DFT results

When Ge2 Sb2 Se2 Te3 [Cm, #8] is calculated with optB88-vdW (remark: doubtful: it includes the strain energy of another functional's geometry), the heat of formation is -0.09 eV atom⁻¹. We ran GGA-PBE on Ag3 Mn10 Pd1 [P63/mmc, #194] and found that its volume per atom is 16.6 Å³/atom. When L12 Pt3Sn (at 6 gigapascals) is calculated with r²SCAN, the lattice parameter a is 3.996 Å, the volumetric mass density is 18.32 g/cm3, the mean nearest-neighbour (NN) spacing is 2.826 Å, the minimum distance from Pt to its nearest neighbors is 2.826 Å, the longest Pt–neighbour distance in the first coordination sphere is 2.826 Å and the ΔV/V is -2.480 %. In the lab, Pt3Sn (Cu3Au type (L1_2), Pm-3m) at ambient pressure shows a = 3.998 Å (from Sn-rich two-phase alloys, X-ray diffraction). We ran PET-MAD-S 1.6 (machine-learned potential) on Ga2 In1 P3 [P3m1, #156] and found that its C44 is 36.79 GPa, its νH is 0.260, its hardness (Vickers, empirical estimate) is 6.275 GPa, its longitudinal sound speed in the polycrystalline material is 5.421 km/s, its vt (polycrystal) is 3.087 km/s and its ΘD (elastic) is 364.4 K. When Al1 Ti1 W1 [Fmm2, #42] (uniaxially strained by -2.4% along [010]) is calculated with PW91, the density of states within about 0.2 eV of the Fermi energy is 0.853 states/eV per atom, the elastic strain energy is 6.829 meV/atom and the tension-positive uniaxial stress is -5.455 GPa. We ran GGA-PBE on Cs3PBr6 [Fm-3m] and found that its heat of formation is -1.27 eV atom⁻¹. When Ba3 Hf2 O9 Sn1 [P4/mmm, #123] (at 4 gigapascals) is calculated with r²SCAN, the lattice parameter a is 4.129 Å, the c lattice constant is 12.34 Å, the volumetric mass density is 8.146 g/cm3, the mean nearest-neighbour (NN) spacing is 2.228 Å and the average Hf-site bond length (6 nearest neighbors) is 2.064 Å. We ran GGA-PBE on CrSi2 [P6422] (-2.25% biaxial strain in the (0001) plane) and found that its lattice parameter a is 4.314 Å, its c lattice constant is 6.450 Å, its volumetric mass density is 5.184 g/cm3, its mean nearest-neighbour (NN) spacing is 2.483 Å, its minimum distance from Cr to its nearest neighbors is 2.486 Å and its longest Cr–neighbour distance in the first coordination sphere is 2.495 Å. As measured, unstrained CrSi2 (C40, P6222) has a density of 4.988 g/cm³ (X-ray). As measured, unstrained CrSi2 (hexagonal C40, P6222) has a = 4.428, c = 6.369 Å.